Calculated properties

1. orthorhombic AgCu$_{3}$ (Imma), (0 0 1)-oriented surface, 22.1 Å film: HSE06 electron work function 4.19 eV
2. tetragonal IrRh$_{2}$ (I4$_{1}$/amd), (0 0 1)-oriented surface, 11.4 Å film: r2SCAN+SOC electron work function 5.36 eV
3. Fe3Co4Ge2 (P-3m1), (0001) surface, 22.1 Å film: PBEsol electron work function 4.01 eV
4. Hf2PSe2 (R-3m), sheet, 3 layers: optB86b-vdW (remark: doubtful) electron work function 5.25 eV
5. tetragonal SrPd$_{2}$Ge$_{2}$ (I4/mmm), (1 0 0)-oriented surface, 8.7 Å film: r²SCAN electron work function 3.85 eV
6. tetragonal Cu$_{4}$MnSe$_{4}$ (I-42m), (0 0 1)-oriented surface, 16.7 Å film: HSE06 (remark: doubtful: this k-mesh is coarse for a metal) electron work function 4.74 eV
7. tetragonal Rh$_{5}$Pt$_{4}$ (I4/mmm), (0 0 1)-oriented surface, 7.7 Å film: PBEsol electron work function 5.47 eV
8. monoclinic La$_{2}$Fe$_{2}$Al$_{2}$C (C2/m), (0 1 0)-oriented surface, 8.4 Å film: r²SCAN electron work function 3.60 eV